First-principles data

## Ti2Ir2In (P4/mbm), neutral Ti vacancy, 30-atom cell, from the pure elements
HSE results
remark: doubtful: it includes the strain energy of another functional's geometry
formation energy E_f: 4.35 eV

## ZrInAl2(100) slab (I-4m2), 6.0-Å-thick slab
r²SCAN results
remark: doubtful
electronic density of states near the Fermi level (within about 0.2 eV): 0.686 states/eV per atom

## SrZn2F6(010) slab (C2/m), 4.0-Å-thick slab
r2SCAN+SOC results
EA: 2.72 eV

## BaSrPo2 (P4/mmm)
PBEsol+D3 results
isotropic shear modulus μ (Hill approximation): 19.39 GPa
VRH Young's modulus: 49.04 GPa
ΔE_mix vs. Fm-3m BaPo and Fm-3m SrPo: 21.45 meV per atom
Voigt-Reuss-Hill Poisson ratio ν_VRH: 0.265
longitudinal sound speed in the polycrystalline material: 3.031 km/s
aggregate shear-wave velocity V_S: 1.715 km/s